formula; space group; method; result
tetragonal ThNi2B2C; I4/mmm; r²SCAN; "interband ε2 (0.5 eV) 17; interband ε2 (0.75 eV) 11; interband ε2 (1 eV) 8.6; interband ε2 (1.25 eV) 11; interband ε2 (1.5 eV) 22; interband ε2 (2 eV) 22"
Ti5Mn4Ga; P4/mmm; r²SCAN; "interband ε2 (3 eV) 24; interband ε2 (5 eV) 9.8"
orthorhombic Sc2Au8Al intermetallic; Immm; r²SCAN; "interband ε2 (3 eV) 10; interband ε2 (5 eV) 7.0"
tetragonal lanthanum platinum tin antimonide (La2Pt4Sn3Sb); P-4m2; r²SCAN; "interband ε2 (0.5 eV) 68; interband ε2 (0.75 eV) 33; interband ε2 (1 eV) 24; interband ε2 (1.25 eV) 17; interband ε2 (1.5 eV) 19; interband ε2 (2 eV) 16"
orthorhombic tantalum nickel arsenide (TaNiAs); Pnma; r²SCAN; "interband ε2 (3 eV) 18; interband ε2 (5 eV) 9.9"
rhombohedral titanium palladium carbide (Ti2PdC); R3m; r²SCAN; "interband ε2 (3 eV) 15; interband ε2 (5 eV) 12"
cubic FeIr intermetallic; Pm-3m; r²SCAN; "interband ε2 (0.5 eV) 22; interband ε2 (0.75 eV) 20; interband ε2 (1 eV) 34; interband ε2 (1.25 eV) 64; interband ε2 (1.5 eV) 61; interband ε2 (2 eV) 47"
PdIn2Sn2; I41/amd; r²SCAN; "interband ε2 (3 eV) 9.8; interband ε2 (5 eV) 4.3"